Calculated properties

formula, symmetry, case, method, remark, result
Ru(0001)-(1×1)-H with H in all fcc hollows, -, "N atom (in C3H2CoNO4; bonded to H, O and Co, and to Ru of the surface) of reacted Co(CO)3(NO) (turned into C3HCoNO4 (with H from the slab, on H and Ru)), surface coverage 0.99 nm⁻²", r2SCAN ΔSCF on r2SCAN+rVV10 geometries, "its lab check passed, but had no case like this; other products may be lower", "N 1s BE (vs. E_F, one-point calibration to experiment) 399.26 eV"
"Si nitride Si-N scission by H2SO4 (Si(NH2)3-N(SiH3)2 cluster, aqueous phase)", -, "microsolvated by 3 additional H2O, c(preassociated etchant) = 1 mol/L, associative path", ωB97M-V/SMD//B3LYP-D4, this method missed its lab check, "ΔE(IM3, adduct) relative to separated reactants -174.4 kJ mol⁻¹; electronic energy of the fourth transition state relative to the separated reactants (Si-O forms) -149.6 kJ/mol; electronic energy of INT4 (adduct) relative to the separated reactants -222.8 kJ mol⁻¹; electronic energy of the fifth transition state relative to the separated reactants (2 H transfers) -133.1 kJ/mol; E_el(INT5, adduct) − E_el(separated reactants) -157.4 kJ mol⁻¹; electronic energy of the sixth transition state relative to the separated reactants (Si-N breaks) -144.5 kJ/mol"
first intermediate in the aqueous cleavage of the Ge-H bond of GeF3-H by HF, -, "3 further explicit waters, etchant at 1 mol/L, associative path; at this point: adduct", ωB97M-V/SMD//B3LYP-D4, -, Wiberg index of the scissile Ge–H bond to the leaving group 0.87; charge of the central Ge in Knizia's intrinsic atomic orbital scheme 1.63 e; intrinsic atomic orbital (IAO) charge of the departing hydrogen -0.09 e; bond order (Wiberg) of the new Ge–O linkage 0.38
amorphous HfO2 with 6.7×10¹⁴ OH/cm², -, "reaction C5H13O3Si* + H* → C5H14O3Si at a full inhibitor layer of trimethoxy(propyl)silane (bound by Si(nPr)(OMe)3 + H* → SiC5H13O2* + CH4O; 2.5 per nm²), surface cell area 1.19 nm²", rev-vdW-DF2//r2SCAN+rVV10, r2SCAN+rVV10 missed its lab check on layers' densities and losses; one patch of a glass that a learned potential made, "reaction energy excluding product desorption 0.99 eV; E_rxn, separated final state 1.91 eV; desorption energy E_des of the gas-phase product 0.92 eV"
low-density amorphous structure of InGaZnO4 at 5.53 grams per cubic centimetre, -, "Zn atom (neighbours O at 1.88, 2.01, 2.02 and 2.06 Å; nearest metal Ga at 2.81 Å), undefected host, quenched structure no. 4", HSE06 ΔSCF on r2SCAN geometries, not checked against measurements; a learned potential made the glass, Zn 2p binding energy relative to the average for zinc in the defect-free film -0.02 eV
CH3C(CH2)CH3* + O* -> CH3C(CH2)CH2* + OH* on Mo (321), -, -, harmonic transition-state theory on rev-vdW-DF2, this method missed its lab check on barriers, "common logarithm of the rate constant of the forward reaction in s⁻¹ per site, at 200 °C and unit coverages 2.0; common logarithm of the rate constant of the forward reaction in s⁻¹ per site, at 300 °C and unit coverages 3.8; common logarithm of the rate constant of the forward reaction in s⁻¹ per site, at 400 °C and unit coverages 5.1; log10(k_rev/s⁻¹) at 300 °C, per site at unit coverages 2.6"
amorphous Al2O3 with 7.2 OH per nm², -, "reaction PhPO3H2 → PC6H6O3* + H* (PhPO3H2 = phenylphosphonic acid), 1.11 nm² cell, gas at 10 Pa", transition-state theory on optB88-vdW//r2SCAN+rVV10, "r2SCAN+rVV10 missed its lab check on sticking probabilities; includes a surface proton's move; no saddle was found; one patch of a glass that a learned potential made; the product can fall back, so it assumes a further step that takes 1 s; the slab has a lower form", "log₁₀ of the net reaction rate per surface site (s⁻¹) at 150 °C, side reactions ignored 4.3; log₁₀ of the net reaction rate per surface site (s⁻¹) at 250 °C, side reactions ignored 4.3; log₁₀ of the net reaction rate per surface site (s⁻¹) at 350 °C, side reactions ignored 4.2; log₁₀ of the net reaction rate per surface site (s⁻¹) at 450 °C, side reactions ignored 2.7"
the reaction TiF2* → TiF* + F* on Si-terminated C54-TiSi2(111), -, -, optB88-vdW//rev-vdW-DF2, this method puts whole depositions too far uphill, reaction energy for separately adsorbed reactants and products 0.03 eV
wurtzite ZnO with Mg on 50% of the cation sites, -, "(0001) film at -3% biaxial strain, one quasi-random Zn24Mg24O48 cell, single domain", PBEsol, the same calculation in r2SCAN+rVV10 missed its lab check, "d33,f along the film normal 4.28 pm/V"
low-cristobalite SiO2 (101) facet carrying trimethylsilyloxy groups at 2.4/nm² and OH at 2.4/nm², -, "surface C atom (bonded to 3 H, and to C of the adsorbate; 1.1 Å below the adsorbate-free surface's top heavy atom) beside reacted acetylacetone (enol) (turned into C6H11O2 (with CH3 from the slab, on Si)), surface coverage 0.61 nm⁻²", r2SCAN on r2SCAN+rVV10 geometries, one of several forms of this termination; other products may be lower, "ground-state Bader charge of C -0.04 e; QTAIM charge of C in the presence of the core hole, including the hole's charge -1.09 e"
MgCo6Ge6, P6/mmm, structure optimized with r2SCAN, r2SCAN + spin-orbit coupling, -, Fermi velocity averaged over the Fermi surface 5.13 ×10⁵ m/s
the gas-phase dissociative ionization e⁻ + Rh(EtCp)(C2H4) → Rh(EtCp) + C2H4⁺ + 2 e⁻, -, -, B2GP-PLYP-D3(BJ)//ωB97X-D3(BJ), not checked against measurements, minimum energy thermochemically required for the reaction at 0 K 12.55 eV
Bi-doped tetragonal (P42/nmc) Hf0.5Zr0.5O2 with Bi on 12.5% of cation sites and compensating vacancies on 3.12% of O sites, -, "stress-free, Hf14Zr14Bi4O62 SQS supercell, one configuration", r2SCAN+rVV10, "not checked against measurements; the tetragonal cell is distorted, and is tetragonal only on average", orientationally averaged ε_∞ 5.13
gas-phase reaction between MoO2I2 and Si2H6 yielding the addition product MoO(SiH3O)(SiH3)I2, -, -, transition-state theory with Eckart tunneling on CCSD(T)//ωB97X-D3(BJ), "not checked against measurements; may be far slower at low pressure; its basis overbinds saddles with such heavy atoms, so the barrier is probably too low", log10(k_∞/cm³ molecule⁻¹ s⁻¹) at 100 °C -33.8; log10(k_∞/cm³ molecule⁻¹ s⁻¹) at 200 °C -29.8; log10(k_∞/cm³ molecule⁻¹ s⁻¹) at 300 °C -27.2; log10(k_∞/cm³ molecule⁻¹ s⁻¹) at 400 °C -25.3
Si22C22O33H66 supercell representing low-k OSG (SiCOH) with one terminal methyl per Si, -, "reaction Si-CH3 + HCl → Si-Cl + CH4 of one molecule with one Si-CH3 bond, attack at the Si of one SiO2C2 unit, 1.85 Å bond picked for low saddle-point energy, leaving C attached to 3 H and 1 Si at 111°, 111° and 113° to this bond", rev-vdW-DF2 on r2SCAN+rVV10 geometries, not checked against measurements; the glass is a bond-switching model, reactant complex energy with respect to the isolated molecule and the empty glass -0.33 eV
AlN(0001):H, -, "reaction GaCH3(g) + H* → GaH(CH3)* (insertion in a surface bond) at a surface Al atom, H coverage of 3/4 monolayer, surface supercell of 1.00 nm²", RPBE//r2SCAN+rVV10, not checked against measurements; other bonds change too, reaction energy from separated reactants to product -1.78 eV